Calculated properties

LDA predicts that NbWHf2O8 (space group Cm) (remark: doubtful) has an electronic DOS in a window of about ±0.4 eV centered on the Fermi energy of 0.227 states/eV per atom.
HSE06@PBE gives rock-salt NaH ((001) plane strained biaxially by -1%) a theoretical lowest direct band-gap energy E_dir of 5.849 eV.
GGA-PBEsol gives Lu2Ni12P7 (space group No. 174) a lattice parameter a of 8.914 Å, a unit cell dimension c of 3.607 Å, a mass density of 8.502 g/cm^3, an average distance from each atom to its closest neighbor of 2.260 Å, a shortest Lu nearest-neighbour distance of 2.804 Å and a d_max from Lu to its first coordination shell of 3.160 Å.
r²SCAN predicts that Sr2ZrTiO6 (space group No. 87) (ε_[110] = -2.25%, uniaxial) has a unit cell dimension c of 8.164 Å, a mass density of 5.330 g/cm^3, an average distance from each atom to its closest neighbor of 2.096 Å, a shortest Ti nearest-neighbour distance of 1.926 Å, a d_max from Ti to its first coordination shell of 1.987 Å and an average lateral strain of 0.474 %.